Simulation summary

Compound & System & Theory & Remark & QTAIM charge of the reacting N atom at the transition state [e] & QTAIM charge of the reacting Ru atom at the transition state [e] & QTAIM charge of the reacting C atom at the transition state [e] \\
\hline
amorphous Si$_{3}$N$_{4}$, surface groups: 4.3 NH$_{2}$/nm² + 4.3 NH/nm² & reaction Ru(tmm)(CO)3 → Ru(tmm)(CO)2* + CO (Ru(tmm)(CO)3 = tricarbonyl(trimethylenemethane)ruthenium) at a full inhibitor layer of trichloro(propyl)silane (bound by Si(nPr)Cl3 + H* → SiC3H7Cl2* + HCl; 2.6 per nm²), less one molecule per cell,, 1.16 nm² supercell & r2SCAN+rVV10 & an unconfirmed saddle; one patch of a glass that a learned potential made; the slab has a lower form & -1.57 & 0.82 & 1.17 \\